Calculated properties

r2SCAN+rVV10 run on tetragonal AuPH2 (#93) finished: magnetic moment = 0.0 μB per atom
r²SCAN run on NiSi4 (R-3m), no spin finished: volume = 15 Å³ per atom
PBEsol run on tetragonal PbYb (#123) finished: resistivity at 300 K of a square wire 8 nm wide = 17.5 μΩ cm
PBEsol run on antiperovskite Nd3InN (Pm-3m) finished: mean linear thermal expansion at 300 K in the full quasi-harmonic approximation by PBEsol = 8.3 10⁻⁶/K, share of the positive part of the expansion at 300 K that modes with a negative Grüneisen parameter cancel, by PBEsol = 0.0 %
r²SCAN run on trigonal Ni2TlS3 (#164) finished: density = 5.99 g/cm³, energy above competing phases = -13 meV/atom, cohesive energy = 3.86 eV/atom
r2SCAN+rVV10 run on orthorhombic Cu4LaPO (#63) finished: magnetic moment = 0.0 μB per atom
Boltzmann equation in PET-MAD (on a structure that the potential relaxed and DFT didn't) run on tetragonal Al5Sb2As3 (#119), temperature: 300 finished: mean lattice thermal conductivity at 300 K by the Boltzmann equation in a learned potential = 31.70 W/(m K), lattice thermal conductivity in its best direction at 300 K by the Boltzmann equation in a learned potential = 37.00 W/(m K), lattice thermal conductivity in its worst direction at 300 K by the Boltzmann equation in a learned potential = 21.1 W/(m K), ratio of the best direction's lattice thermal conductivity to the worst's at 300 K by the Boltzmann equation in a learned potential = 1.76, mean lattice thermal conductivity with one isotope of each element at 300 K by the Boltzmann equation in a learned potential = 32.10 W/(m K), mean width of the phonons, as a share of their frequency, at 300 K by the Boltzmann equation in a learned potential = 0.3 %
r2SCAN+rVV10 run on monoclinic NaLiN6 (#12) finished: change of the mean refractive index with pressure = 14.65 10⁻³ per GPa, largest acousto-optic figure of merit for longitudinal sound = 15.17 10⁻¹⁵ s³/kg, largest Brillouin figure n⁷p²/ρv = 1444.1 10⁻⁹ m² s/kg
r2SCAN, from the optical spectrum run on Y5Se7 (C2/m) finished: plasma energy of the free electrons = 2.02 eV
r²SCAN run on hexagonal Li5BCH2 (#187) finished: phonon-limited resistivity at 300 K along the best direction in r2SCAN = 12.84 μΩ cm
r²SCAN run on orthorhombic ZrAuTlTe3 (#36) finished: volume = 30 Å³ per atom
r²SCAN run on tetragonal MgBaK3Si (#129) finished: density = 1.63 g/cm³, cohesive energy = 2.03 eV/atom, states at Fermi level = 0.511 per eV per atom
optB88-vdW run on trigonal SnCsP (#156) finished: formation energy = -0.4 eV per atom
rev-vdW-DF2 run on monoclinic Lu2OBrCl5 (#8), no spin finished: volume = 27 Å³ per atom
r²SCAN run on Sc3Ni15Rh5P6 (R3m) finished: spin polarisation of the current, negative for the minority spin = 0.0 %, lowest plasma frequency of any direction = 1.64 eV, highest plasma frequency of any direction = 1.70 eV, resistivity times mean free path = 28.6 10⁻¹⁶ Ω m², resistivity times mean free path, along the best axis = 27.2 10⁻¹⁶ Ω m², resistivity times mean free path, along the worst axis = 31.8 10⁻¹⁶ Ω m²
r2SCAN+rVV10 run on tetragonal MgCs3H5 (#140) finished: formation energy = -0.3 eV per atom